Mo(PF3)6 adsorbed on Mo/Si-terminated tetragonal MoSi2(110) was studied in rev-vdW-DF2, where its longest Mo-P bond length in the adsorbate equals 2.38 angstrom and its longest F-P bond length in the adsorbate equals 1.59 angstrom.